At the optB86b-vdW on r2SCAN geometries level, Mn on Ta's site in TaC in Fm-3m (rich limits set by the pure elements or spontaneous vacancies, ignoring other compounds) (remark: not checked against measurements) shows a solution energy (Ta-rich, Mn from bulk Mn) of 1.55 eV and a solution energy (C-rich, Mn from bulk Mn) of 0.95 eV. According to r2SCAN on HSE06 geometries, the N_{i}-B_{Ga} complex in hexagonal GaN (charge +2, spin 1/2, about Cs symmetry, nucleus: B with 3 N at 1.45 to 1.47 Å, part of the defect, 1.45 Å from the atom with the most spin) has a quadrupole coupling eQVzz/h of ¹¹B of 4.16 MHz and a net spin on the atom (in its Voronoi cell) of -0.010 electrons. According to r2SCAN on HSE06 geometries, the In_{Si}-B_{Si} complex in diamond cubic Si in Fd-3m, cubic (charge -1, spin 1/2, about C3v symmetry, nucleus: Si with 4 Si at 2.36 Å, 6.33 Å from the atom with the most spin, mean of 3 alike) has a net spin on the atom (in its Voronoi cell) of 0.009 electrons. At the HSE06 on r2SCAN geometries level, substitutional Mg on the Ga site at the As core of the Lomer edge dislocation in GaAs in F-43m, cubic (Burgers vector 1/2⟨110⟩, line along ⟨110⟩, glide plane (001), core structure: 5/7 ring, one defect per 16.0 Å of line) (remark: the same calculation in r2SCAN missed its lab check in Si; includes the potential of a charged line, which depends on the cell; the crystal between the cell's cores is strongly sheared) shows a binding energy to the dislocation (positive if they attract, charge -1) of 1.25 eV. At the HSE level, a missing gallium atom with added H near the interface of amorphous HfO2 on amorphous InGa3Zn2O8 (depth in a-InGa3Zn2O8 = 3.0 Å, relative to interface 1) (remark: one site in one model; this method missed its lab check) shows an isotropic O-17 hyperfine coupling of the atom with the most spin (charge state -1) of -49.4 MHz. According to transition-state theory on ωB97M-V//r2SCAN+rVV10, the reaction SiMe2(NMe2)2 → SiMe2(NMe2)* + NMe2* (SiMe2(NMe2)2 = bis(dimethylamino)dimethylsilane) on amorphous WO3, OH coverage 4.1 nm⁻² (native WOx model) (surface cell area 1.46 nm², p = 10 Pa) (remark: r2SCAN+rVV10 missed its lab check on sticking probabilities; one patch of a glass that a learned potential made; the product can fall back, so it assumes a further step that takes 1 s; with estimated vibrations) has a log10 of the net rate per site in s⁻¹, ignoring competing reactions (150 °C) of 0.0, a log10 of the net rate per site in s⁻¹, ignoring competing reactions (250 °C) of -3.2, a log10 of the net rate per site in s⁻¹, ignoring competing reactions (350 °C) of -5.3 and a log10 of the net rate per site in s⁻¹, ignoring competing reactions (450 °C) of -6.9. According to LAK ΔSCF on r2SCAN geometries, an O atom (neighbours Ga at 1.89 Å (which has 4 O), Zn at 2.02 Å (4 O), In at 2.24 Å (6 O), In at 2.35 Å (5 O); 3.54 Å from the defect) at an O vacancy holding one H (charge +1; as H on metal; the missing O was bonded to 3 In and 1 Zn; nearest metals Zn at 1.6 Å, In at 2.1 Å, In at 2.6 Å, Zn at 3.0 Å and In at 3.0 Å) in In-Ga-Zn oxide (amorphous, 5:1:3 metal atomic ratio) (remark: not checked against measurements; a learned potential made the glass; without the cell's charged background, about 0.2 eV higher per unit of positive charge) has a core-level O 1s binding-energy shift (relative to its element's mean in the defect-free film) of 0.10 eV. At the r²SCAN level, an In atom (bonded to 6 O; 3.86 Å from the defect) at an O vacancy (charge +2; the missing O was bonded to 1 In and 3 Zn; nearest metals Zn at 1.9 Å, Zn at 2.1 Å, In at 2.6 Å, Zn at 2.9 Å and Ga at 3.3 Å) in amorphous InGaZnO4 (cooled at 270 K/ps) (remark: such values missed their lab check, which had only other elements; a learned potential made the glass; includes a lasting rearrangement of the glass) shows a quadrupole coupling C_Q of ¹¹⁵In of -98 MHz and a field-gradient asymmetry η of 0.48. At the PBEsol + Landauer transport level, the bcc Mo(110) / Al3-terminated C15 Al2La(111) junction (lowest layer listed first, 12 and 3 surface cells matched, strain within 2.7%, close-packed rows parallel) (remark: the same calculation in r2SCAN missed its lab check on sharp joins of pure metals; an idealized interface) shows a specific resistance of 2.54 fΩ m², a mean electron reflection probability (incident from the lower Mo) of 78.8 %, a mean electron reflection probability (incident from the upper Al2La) of 48.2 % and a Landauer conductance per area of 0.2497 ×10¹⁵ S/m². According to r2SCAN+rVV10 on rescaled rev-vdW-DF2 geometries, Ti substituting for one Ir atom in the first layer of the Ir(111) surface (remark: the same calculation in rev-vdW-DF2 missed its lab check on pure metals) has a substitution energy (Ti taken from solid Ti, Ir returned to solid Ir) of -2.63 eV and a segregation energy (from the like site 4.4 Å deep, negative if this site is favored) of 0.27 eV. According to r2SCAN ΔSCF on r2SCAN+rVV10 geometries, an O atom (in C9H21HfO3; bonded to C and Hf) of the adsorbed product of the step O-H* + Hf(OiPr)4 → O-Hf(OiPr)3* + iPrOH on hydroxylated monoclinic HfO2(-111), with 2.3 terminal OH and 2.3 bridging OH per nm² (coverage 0.76 per nm²) (remark: its lab check passed, but had no case like this; the product may have lower forms) has a core-level O 1s binding energy (from the vacuum level of the adsorbate-free surface, calibrated to one measured line) of 536.37 eV, a core-level O 1s binding-energy shift (relative to the substrate's own line) of 1.17 eV, an initial-state part of the O 1s shift (relative to the substrate's own line) of 0.41 eV and a final-state (screening) part of the O 1s shift (relative to the substrate's own line) of 0.76 eV. According to r²SCAN, an O vacancy near the interface of amorphous Al2O3 on amorphous SiO2 (3.1 Å into the amorphous SiO2 from interface 1, at a site bonded to 2 Si, Fermi level at the VBM of amorphous Al2O3, against O2 molecules) (remark: one site in one model; includes a wider rearrangement of the stack; not checked against measurements) has a formation energy (charge +2) of 3.24 eV and a formation energy (charge +1) of 4.87 eV.